Computed values

PBE+D3(BJ) predicts that a two-dimensional structure of platinum(IV) selenide has an ionization potential (IP) of 5.64 eV.
HSE06@PBE gives a sheet of WSeTe (two layers, turned 180°, Te over W) (remark: doubtful) an ionization potential (IP) of 5.46 eV.
DFT-PBEsol predicts that a sheet of SnO2 (two layers, parallel, O over a deeper O) has an ionization potential (IP) of 8.36 eV.
DFT-HSE06 gives a two-dimensional structure of cadmium dichloride an ionization potential (IP) of 8.95 eV.
DFT-HSE06 predicts that a two-dimensional structure of MoSeTe (parallel-stacked bilayer, Te on top of Mo) (remark: doubtful) has an ionization potential (IP) of 5.85 eV.
DFT-HSE06 gives a two-dimensional structure of gallium monoselenide an ionization potential (IP) of 6.31 eV.
DFT-PBE predicts that a two-dimensional structure of GST-124 (bilayer, 180° twist, Te on top of Sb) (remark: doubtful) has an ionization potential (IP) of 4.19 eV.
HSE06@PBE predicts that a two-dimensional structure of platinic oxide (180°-twisted bilayer, O-on-O stacking) has an ionization potential (IP) of 8.09 eV.
PBEsol+D3(BJ) predicts that a sheet of BiSbSe2Te (two layers, parallel, Se over Te) has an ionization potential (IP) of 5.22 eV.
PBE+D3(BJ) predicts that a sheet of WSSe (two layers, parallel, Se over W) (remark: doubtful) has an ionization potential (IP) of 5.69 eV.
DFT-r2SCAN gives a sheet of InS (two layers, parallel, S over S) an ionization potential (IP) of 6.47 eV.
DFT-HSE06 gives a sheet of Sb2SeTe2 (remark: doubtful) an ionization potential (IP) of 5.11 eV.